When P63/mmc Ru(0001) on F-43m InP(110), fit 4 is calculated with r²SCAN+rVV10, the minimum distance across the interface d_min is 2.24 Å and the interface dipole potential step ΔV is 0.731 eV. We ran r²SCAN+rVV10 on NbSe2(0001) deposited on Bi2O3(010) and found that its minimum distance across the interface d_min is 3.00 Å and its interface dipole potential step ΔV is 0.627 eV. We ran r²SCAN+rVV10 on PdTe2(0001) deposited on Pd7Se4(010) and found that its minimum distance across the interface d_min is 2.55 Å and its work function difference (PdTe2 minus Pd7Se4) is 0.194 eV. When Au(111) deposited on Cu2SnS3(010) is calculated with r²SCAN+rVV10, the minimum distance across the interface d_min is 2.48 Å and the interface dipole potential step ΔV is 0.233 eV. We ran r²SCAN+rVV10 on CoSi2(111) deposited on WSe2(0001) and found that its minimum distance across the interface d_min is 3.29 Å and its interface dipole potential step ΔV is 0.347 eV. When Ni2Si(001) deposited on Ba4Sb2O(001) is calculated with r²SCAN+rVV10, the minimum distance across the interface d_min is 2.57 Å and the interface dipole potential step ΔV is 1.51 eV. When NbP(101) deposited on InGaAs2(100) [zincblende (110)] is calculated with r²SCAN+rVV10, the minimum distance across the interface d_min is 2.39 Å and the interface dipole potential step ΔV is -0.173 eV. When Pm-3m SmRh(110) on R-3m Ba3Nb2O8(01-15) is calculated with r²SCAN+rVV10, the minimum distance across the interface d_min is 2.18 Å and the interface dipole potential step ΔV is 1.23 eV. When Sr(0001) deposited on SbI3(0001) is calculated with r²SCAN+rVV10, the minimum distance across the interface d_min is 3.27 Å and the interface dipole potential step ΔV is -1.68 eV. We ran r²SCAN+rVV10 on Ta2N(0001) deposited on rhombohedral MoS2(0001) and found that its minimum distance across the interface d_min is 2.46 Å and its interface dipole potential step ΔV is -0.0632 eV. When RuAl2(001) deposited on trigonal SiO2(10-10), fit 4 is calculated with r²SCAN+rVV10, the minimum distance across the interface d_min is 1.90 Å. When I4/mmm TiAl3(112) on P21/c HfO2(10-1) is calculated with r²SCAN+rVV10, the minimum distance across the interface d_min is 1.88 Å and the interface dipole potential step ΔV is 0.737 eV. When Ba2BiSbO6(01-12) deposited on monoclinic Ga2O3(100) is calculated with r²SCAN+rVV10, the minimum distance across the interface d_min is 1.89 Å. When hexagonal C(0001) deposited on Bi2Ti4O11(100) is calculated with r²SCAN+rVV10, the minimum distance across the interface d_min is 3.11 Å and the interface dipole potential step ΔV is -0.185 eV. When Sc2C(0001) deposited on BaS3(001), fit 2 is calculated with r²SCAN+rVV10, the minimum distance across the interface d_min is 2.45 Å and the interface dipole potential step ΔV is -0.0400 eV. When CoCr2O4(111) deposited on MoSe2(0001) is calculated with r²SCAN+rVV10, the minimum distance across the interface d_min is 2.64 Å and the interface dipole potential step ΔV is 0.426 eV.